Calculated properties

trigonal TiGe₂O₆ (P3̄1m, trigonal) by rigid-ion Morse (force field) → elastic stiffness coefficient c44 120.1 GPa, ν_VRH 0.271, polycrystalline P-wave velocity 8.740 km s⁻¹, polycrystalline shear wave velocity 4.902 km s⁻¹, θ_D from the mean sound velocity 759.2 K
tetragonal ordered Hg₀.₂Zn₀.₈S₀.₂Te₀.₈ (I4̄, tetragonal) by MACE-MPA-0 (machine-learned potential) → elastic stiffness coefficient c44 27.62 GPa, ν_VRH 0.306, polycrystalline P-wave velocity 3.481 km s⁻¹, polycrystalline shear wave velocity 1.841 km s⁻¹, θ_D from the mean sound velocity 199.8 K
trigonal AgCaYF₆ (P3, trigonal) by PET-MAD-S 1.6 (machine-learned potential) → elastic stiffness coefficient c44 44.02 GPa, ν_VRH 0.316, polycrystalline P-wave velocity 5.350 km s⁻¹, polycrystalline shear wave velocity 2.776 km s⁻¹, θ_D from the mean sound velocity 397.6 K
Cd3HgMn2Te6 (P3m1) by PBEsol (remark: not the ground state) → elastic stiffness coefficient c44 11.04 GPa, max. atomic spin moment m_s 4.383 μB, ν_VRH 0.361, polycrystalline P-wave velocity 3.155 km s⁻¹, polycrystalline shear wave velocity 1.471 km s⁻¹, θ_D from the mean sound velocity 154.0 K
tetragonal AgY₂Sc (P4/mmm, tetragonal) by PET-MAD-S 1.6 (machine-learned potential) → elastic stiffness coefficient c44 37.11 GPa, ν_VRH 0.305, polycrystalline P-wave velocity 4.008 km s⁻¹, polycrystalline shear wave velocity 2.122 km s⁻¹, θ_D from the mean sound velocity 236.5 K
CsCdBiBr6 (P312) by SevenNet-0 (machine-learned potential) → elastic stiffness coefficient c44 4.18 GPa, ν_VRH 0.333, polycrystalline P-wave velocity 1.985 km s⁻¹, polycrystalline shear wave velocity 0.994 km s⁻¹, θ_D from the mean sound velocity 94.39 K
trigonal Fe₃AlNi₂ (P3m1, trigonal) by PET-OMat-S (machine-learned potential) → elastic stiffness coefficient c44 83.98 GPa, ν_VRH 0.168, polycrystalline P-wave velocity 5.545 km s⁻¹, polycrystalline shear wave velocity 3.502 km s⁻¹, θ_D from the mean sound velocity 514.3 K
hexagonal Sc₄N₂SbTe (P6̄m2, hexagonal) by SevenNet-0 (machine-learned potential) → elastic stiffness coefficient c44 51.81 GPa, ν_VRH 0.307, polycrystalline P-wave velocity 5.546 km s⁻¹, polycrystalline shear wave velocity 2.926 km s⁻¹, θ_D from the mean sound velocity 378.1 K
CaAgGa3 (I-4m2) by PET-OMat-S (machine-learned potential) → elastic stiffness coefficient c44 27.13 GPa, ν_VRH 0.299, polycrystalline P-wave velocity 3.892 km s⁻¹, polycrystalline shear wave velocity 2.085 km s⁻¹, θ_D from the mean sound velocity 253.0 K
MgPtIn (F-43m) by r2SCAN → elastic stiffness coefficient c44 23.06 GPa, ν_VRH 0.381, polycrystalline P-wave velocity 3.790 km s⁻¹, polycrystalline shear wave velocity 1.662 km s⁻¹, θ_D from the mean sound velocity 202.5 K
tetragonal CaCoSn (P4/nmm, tetragonal) by SevenNet-l3i5 (machine-learned potential) → elastic stiffness coefficient c44 9.66 GPa, ν_VRH 0.351, polycrystalline P-wave velocity 3.626 km s⁻¹, polycrystalline shear wave velocity 1.737 km s⁻¹, θ_D from the mean sound velocity 204.7 K
rhombohedral BaIr₂Cu (R3m, rhombohedral) by MACE-MPA-0 (machine-learned potential) → elastic stiffness coefficient c44 8.78 GPa, ν_VRH 0.339
cubic PtAuAl₂ (Fm3̄m, cubic) by PBEsol → elastic stiffness coefficient c44 60.31 GPa, ν_VRH 0.436
CaCrO4 (I41/amd) by PBEsol → elastic stiffness coefficient c44 32.41 GPa, ν_VRH 0.332, polycrystalline P-wave velocity 6.053 km s⁻¹, polycrystalline shear wave velocity 3.039 km s⁻¹, θ_D from the mean sound velocity 425.8 K
B4P2AsSb (P-4m2) by PET-OMAD-S (machine-learned potential) → elastic stiffness coefficient c44 117.9 GPa, ν_VRH 0.204, Vickers hardness predicted by an empirical model 15.39 GPa, polycrystalline P-wave velocity 7.673 km s⁻¹, polycrystalline shear wave velocity 4.678 km s⁻¹, θ_D from the mean sound velocity 646.8 K
cubic LiZrPtIn (F4̄3m, cubic) by PBEsol → elastic stiffness coefficient c44 100.2 GPa, ν_VRH 0.277, polycrystalline P-wave velocity 4.761 km s⁻¹, polycrystalline shear wave velocity 2.645 km s⁻¹, θ_D from the mean sound velocity 341.9 K
tetragonal Ba₂ZnAl₇ (P4̄m2, tetragonal) by HSE06 → elastic stiffness coefficient c44 27.31 GPa, ν_VRH 0.245, polycrystalline P-wave velocity 5.092 km s⁻¹, polycrystalline shear wave velocity 2.961 km s⁻¹, θ_D from the mean sound velocity 342.4 K
Ti4Al3 (P6/mmm) by PET-MAD-S 1.6 (machine-learned potential) → elastic stiffness coefficient c44 84.12 GPa, ν_VRH 0.193, polycrystalline P-wave velocity 7.414 km s⁻¹, polycrystalline shear wave velocity 4.574 km s⁻¹, θ_D from the mean sound velocity 593.3 K
hexagonal LuCuGa (P6₃/mmc, hexagonal) by PET-OMAD-S (machine-learned potential) → elastic stiffness coefficient c44 40.69 GPa, ν_VRH 0.275, polycrystalline P-wave velocity 3.831 km s⁻¹, polycrystalline shear wave velocity 2.136 km s⁻¹, θ_D from the mean sound velocity 272.7 K
SrIr3B2 (P6/mmm) by MACE-MPA-0 (machine-learned potential) → elastic stiffness coefficient c44 108.0 GPa, ν_VRH 0.269, polycrystalline P-wave velocity 5.305 km s⁻¹, polycrystalline shear wave velocity 2.983 km s⁻¹, θ_D from the mean sound velocity 411.3 K
tetragonal Ni₂Ag₂SnSb (P4mm, tetragonal) by MACE-MPA-0 (machine-learned potential) → elastic stiffness coefficient c44 28.10 GPa, ν_VRH 0.381
rhombohedral Ti₃MoC₄ (R3̄m, rhombohedral) by SevenNet-0 (machine-learned potential) → elastic stiffness coefficient c44 149.9 GPa, ν_VRH 0.306, polycrystalline P-wave velocity 8.688 km s⁻¹, polycrystalline shear wave velocity 4.589 km s⁻¹, θ_D from the mean sound velocity 703.6 K
La2Pd2GaAs (P-6m2) by PET-OMAD-S (machine-learned potential) → elastic stiffness coefficient c44 12.90 GPa, ν_VRH 0.419, polycrystalline P-wave velocity 3.537 km s⁻¹, polycrystalline shear wave velocity 1.322 km s⁻¹, θ_D from the mean sound velocity 159.2 K
hexagonal BaAgP (P6₃/mmc, hexagonal) by PBEsol → elastic stiffness coefficient c44 33.16 GPa, ν_VRH 0.247, polycrystalline P-wave velocity 4.191 km s⁻¹, polycrystalline shear wave velocity 2.431 km s⁻¹, θ_D from the mean sound velocity 274.6 K